DFT results

tetragonal Ir₄RhY₂Ge₃ in #115 by r²SCAN → Y 4d orbital occupancy per atom 2.0, EF-referenced center of mass of the occupied Y 4d partial DOS -2.88 eV, Rh 4d orbital occupancy per atom 8.2, EF-referenced center of mass of the occupied Rh 4d partial DOS -3.05 eV, Ir 5d orbital occupancy per atom 8.1, EF-referenced center of mass of the occupied Ir 5d partial DOS -3.20 eV
CaV2(PO4)3 in C2 by r²SCAN+U → V 3d orbital occupancy per atom 3.0, band center ε_3d − E_VBM of occupied V states -3.35 eV, P 3p orbital occupancy per atom 1.0, band center ε_3p − E_VBM of occupied P states -6.73 eV, O 2p orbital occupancy per atom 5.0, band center ε_2p − E_VBM of occupied O states -4.51 eV
tetragonal Ir₄NiLa₂Si₃ in #115 by r²SCAN → Ir 5d orbital occupancy per atom 8.1, EF-referenced center of mass of the occupied Ir 5d partial DOS -3.28 eV, Si 3p orbital occupancy per atom 2.8, EF-referenced center of mass of the occupied Si 3p partial DOS -4.20 eV
monoclinic Rb₃AsBr₆ in #14 by r²SCAN+rVV10 → Rb 4p orbital occupancy per atom 6.0, band center ε_4p − E_VBM of occupied Rb states -9.41 eV, As 4s orbital occupancy per atom 2.0, band center ε_4s − E_VBM of occupied As states -9.17 eV, As 4p orbital occupancy per atom 2.3, Br 4p orbital occupancy per atom 5.5
tetragonal NbLaO₄ in #141 by r²SCAN → La 5d orbital occupancy per atom 1.1, band center ε_5d − E_VBM of occupied La states -2.03 eV, La 4f orbital occupancy per atom 0.2, band center ε_4f − E_VBM of occupied La states -1.14 eV, Nb 4d orbital occupancy per atom 2.7, band center ε_4d − E_VBM of occupied Nb states -2.57 eV
orthorhombic Ir₄BaGe₆ in #42 by r²SCAN → Ba 5p orbital occupancy per atom 5.9, EF-referenced center of mass of the occupied Ba 5p partial DOS -13.18 eV, Ir 5d orbital occupancy per atom 8.1, EF-referenced center of mass of the occupied Ir 5d partial DOS -3.73 eV, Ge 4s orbital occupancy per atom 1.5, EF-referenced center of mass of the occupied Ge 4s partial DOS -9.28 eV
orthorhombic UCoBaS₃ in #63 by r²SCAN → Ba 5p orbital occupancy per atom 6.0, EF-referenced center of mass of the occupied Ba 5p partial DOS -14.22 eV, Co 3d orbital occupancy per atom 7.8, EF-referenced center of mass of the occupied Co 3d partial DOS -2.33 eV, U 6d orbital occupancy per atom 2.6, U 5f orbital occupancy per atom 3.0
monoclinic RhAgF₄ in #14 by r²SCAN → Ag 4d orbital occupancy per atom 9.9, band center ε_4d − E_VBM of occupied Ag states -1.55 eV, Rh 4d orbital occupancy per atom 7.1, band center ε_4d − E_VBM of occupied Rh states -2.61 eV, F 2p orbital occupancy per atom 5.6, band center ε_2p − E_VBM of occupied F states -5.28 eV
Ca2RuGa3 in P63/mmc by r²SCAN → Ru 4d orbital occupancy per atom 7.6, EF-referenced center of mass of the occupied Ru 4d partial DOS -1.72 eV, Ga 4s orbital occupancy per atom 1.2, EF-referenced center of mass of the occupied Ga 4s partial DOS -6.28 eV, Ga 4p orbital occupancy per atom 2.5, EF-referenced center of mass of the occupied Ga 4p partial DOS -2.68 eV
YCuGeSe3 in Cmcm by r²SCAN → Y 4d orbital occupancy per atom 1.9, Cu 3d orbital occupancy per atom 9.6, band center ε_3d − E_VBM of occupied Cu states -2.72 eV, Ge 4s orbital occupancy per atom 1.9, band center ε_4s − E_VBM of occupied Ge states -7.37 eV, Ge 4p orbital occupancy per atom 1.8
RbAuBr4 in P21/c by r²SCAN+rVV10 → Rb 4p orbital occupancy per atom 6.0, band center ε_4p − E_VBM of occupied Rb states -9.05 eV, Au 5d orbital occupancy per atom 9.2, band center ε_5d − E_VBM of occupied Au states -3.68 eV, Br 4p orbital occupancy per atom 5.4, band center ε_4p − E_VBM of occupied Br states -1.39 eV
orthorhombic BiAu₆Ag₅ in #71 by r²SCAN → Bi 6p orbital occupancy per atom 3.5, EF-referenced center of mass of the occupied Bi 6p partial DOS -3.87 eV
AgCo(SeO4)2 in C2/m by r²SCAN+U → O 2p orbital occupancy per atom 4.9, band center ε_2p − E_VBM of occupied O states -3.19 eV
tetragonal Ga₇Sr₂Ge in #115 by r²SCAN → Ge 4p orbital occupancy per atom 2.7, EF-referenced center of mass of the occupied Ge 4p partial DOS -3.61 eV
monoclinic Nb₇Te₁₂ in #12 by r²SCAN+rVV10 → Nb 4d orbital occupancy per atom 4.4, EF-referenced center of mass of the occupied Nb 4d partial DOS -2.20 eV, Te 5s orbital occupancy per atom 1.7, EF-referenced center of mass of the occupied Te 5s partial DOS -11.33 eV, Te 5p orbital occupancy per atom 4.2, EF-referenced center of mass of the occupied Te 5p partial DOS -3.02 eV
triclinic FeCuRbBr₅ in #1 by r²SCAN+U+rVV10 → Rb 4p orbital occupancy per atom 6.0, band center ε_4p − E_VBM of occupied Rb states -9.75 eV, Cu 3d orbital occupancy per atom 9.5, band center ε_3d − E_VBM of occupied Cu states -2.15 eV, Fe 3d orbital occupancy per atom 6.2, band center ε_3d − E_VBM of occupied Fe states -4.09 eV